{"formula": "reaction HCHO* → HCO* + H* on Mo(110) with 1.1 toluene per nm² preadsorbed", "case": "in-plane cell area 1.75 nm²", "xc": "harmonic transition-state theory on RPBE//rev-vdW-DF2", "base-10 logarithm of the forward reaction rate constant in s⁻¹ at 200 °C": 9.8, "base-10 logarithm of the forward reaction rate constant in s⁻¹ at 300 °C": 10.5, "base-10 logarithm of the forward reaction rate constant in s⁻¹ at 400 °C": 10.9, "log10 of the reverse rate coefficient in s⁻¹ per surface site at 300 °C, for unit coverages of the reacting species": 5.8}
{"formula": "Rh(cyclo-CH2CHCHCHCHCH)* → Rh* + cyclo-CH2CHCHCHCHCH* on Rh(100)", "xc": "harmonic transition-state theory on rev-vdW-DF2", "remark": "this method missed its lab check on barriers; a bond is so stretched that an adsorbate may be little more than its pieces", "base-10 logarithm of the forward reaction rate constant in s⁻¹ at 200 °C": 9.4, "base-10 logarithm of the forward reaction rate constant in s⁻¹ at 300 °C": 10.0, "base-10 logarithm of the forward reaction rate constant in s⁻¹ at 400 °C": 10.4}
{"formula": "reaction Ir(EtCp)(chd)* → Ir(cyclo[C(CHCH3)CHCHCHCH])(chd)* + H* on Ir(111) precovered with 5.6 CO per nm²", "case": "1.61 nm² cell, chd: 1,3-cyclohexadiene", "xc": "harmonic transition-state theory on r²SCAN+rVV10//rev-vdW-DF2", "remark": "the same calculation in rev-vdW-DF2 missed its lab check on clean surfaces' barriers; may be too fast, as any rise to the separated fragments isn't counted", "base-10 logarithm of the forward reaction rate constant in s⁻¹ at 200 °C": 6.0, "base-10 logarithm of the forward reaction rate constant in s⁻¹ at 300 °C": 7.2, "base-10 logarithm of the forward reaction rate constant in s⁻¹ at 400 °C": 8.0}
{"formula": "the reaction Ru(PhEt)* + O* → Ru* + cyclo[C(CH2CH3)CH(O)CHCHCHCH]* on Ru(10-15)", "case": "PhEt: ethylbenzene", "xc": "harmonic transition-state theory on RPBE//rev-vdW-DF2", "remark": "an adsorbate's ring lies on the surface, and has nearly left its metal; the barrier may be too low, as DFT didn't follow the whole path; a much lower path may exist; only an estimate, as no saddle converged", "log10 k_fwd (s⁻¹ per site, unit coverages) at 200 °C": -13.9, "log10 k_fwd (s⁻¹ per site, unit coverages) at 300 °C": -8.9, "log10 k_fwd (s⁻¹ per site, unit coverages) at 400 °C": -5.5}
{"formula": "AlH(CH3)2Cl* fragmentation step giving AlH(CH3)Cl* + CH3* on a RuAl(110) slab with an Al/Ru mixed termination", "xc": "harmonic transition-state theory on optB88-vdW//rev-vdW-DF2", "remark": "the same calculation in rev-vdW-DF2 missed its lab check on barriers; only an estimate, as no saddle converged; further bonds break past the saddle", "base-10 logarithm of the forward reaction rate constant in s⁻¹ at 200 °C": 12.0, "base-10 logarithm of the forward reaction rate constant in s⁻¹ at 300 °C": 12.1, "base-10 logarithm of the forward reaction rate constant in s⁻¹ at 400 °C": 12.2, "log10 of the reverse rate coefficient in s⁻¹ per surface site at 300 °C, for unit coverages of the reacting species": 5.5}